Computed values

We ran r2SCAN on a (100) slab of KCd2Ge2 in I4/mmm and found that its work function is 3.6 eV.

When a (100) slab of AgCuZnSnSe4 in I-4 is calculated with r2SCAN+rVV10, the surface energy σ is 0.7 J m-2.

We ran r2SCAN+rVV10 on RbUBr6 in R-3 and found that its volume per atom is 34 A^3/atom.

We ran RPBE on the (107) surface of Cu3Ag4 in I4/mmm and found that its work function is 4.3 eV.